{"formula": "bare, unpassivated (111) Cu₂O", "case": "C atom (bonded to 3 C and Ru; one of 2 alike) of intact adsorbed Ru(EtCp)2, coverage 0.81 per nm²", "xc": "r2SCAN ΔSCF on r2SCAN+rVV10 geometries", "remark": "not checked against measurements; another termination may be more stable; the surface is metastable, as it has a lower form", "initial-state part of the C 1s shift (relative to C bonded to 3 C and Ru in gaseous Ru(EtCp)2) [eV]": 1.39}
{"formula": "bare, unpassivated (100) TiN", "case": "C atom (in C4H13N2Si; bonded to 3 H and N; one of 4 alike) of the adsorbed product of the step SiH(NMe2)3 → SiH(NMe2)2* + NMe2*, coverage 0.86 per nm²", "xc": "r2SCAN ΔSCF on r2SCAN+rVV10 geometries", "remark": "not checked against measurements; the program warned about the relaxation's electronic state; the product may have lower forms", "initial-state part of the C 1s shift (relative to C bonded to 3 H and N in gaseous SiH(NMe2)3, after adding the adsorbate-free surface's work function) [eV]": -0.30}
{"formula": "bare, unpassivated (110) In₀.₅Ga₀.₅As", "case": "C atom (bonded to 2 O and C) of intact adsorbed acetic acid, coverage 0.69 per nm²", "xc": "r2SCAN ΔSCF on r2SCAN+rVV10 geometries", "remark": "not checked against measurements; the alloy is an ordered stand-in", "initial-state C 1s CLS vs. C with 2 O and one C as nearest neighbors in AcOH vapor [eV]": 1.63}
{"formula": "Si₃N₄(0001) (β phase, NH₂: 6.0 nm⁻², NH: 6.0 nm⁻²)", "case": "C atom (in a molecule with no bond to the surface; bonded to O and Co; one of 6 alike) of intact adsorbed dicobalt hexacarbonyl tert-butylacetylene, coverage 0.67 per nm²", "xc": "r2SCAN ΔSCF on r2SCAN+rVV10 geometries", "remark": "not checked against measurements", "initial-state part of the C 1s shift (relative to C bonded to O and Co in gaseous CCTBA, a mean over 6 such atoms) [eV]": -0.24}
{"formula": "clean (0001) surface of hexagonal La₂O₃", "case": "C atom (bonded to 3 H and Si; one of 2 alike) of intact adsorbed SiMe2(NMe2)2, coverage 0.83 per nm²", "xc": "r2SCAN ΔSCF on r2SCAN+rVV10 geometries", "remark": "not checked against measurements", "C 1s BE shift (initial-state only, vs. C bound to 3 H and Si in (Me2N)2SiMe2 gas) [eV]": -0.35}
{"formula": "bare (0001) surface of α-Al₂O₃", "case": "C atom (in CH3; bonded to 3 H, and to Al of the surface) of reacted AlMe2(OiPr) (split into C4H10AlO (on Al and O) and CH3 (on Al)), coverage 0.73 per nm²", "xc": "r2SCAN ΔSCF on r2SCAN+rVV10 geometries", "remark": "not checked against measurements; other products may be lower", "initial-state part of the C 1s shift (relative to C bonded to 3 H and Al in gaseous AlMe2(OiPr)) [eV]": 0.27}
{"formula": "hydroxylated (-111) face of monoclinic-phase HfO₂ bearing 2.3 terminal and 2.3 bridging OH groups per square nanometer", "case": "C atom (bonded to O and Co, and to O of the surface) of intact adsorbed Co(CO)3(NO), coverage 0.76 per nm²", "xc": "r2SCAN ΔSCF on r2SCAN+rVV10 geometries", "remark": "not checked against measurements; a bond of the surface opens", "initial-state contribution to the C 1s core-level shift relative to C bonded to O and Co in gaseous Co(CO)₃(NO) [eV]": 0.27}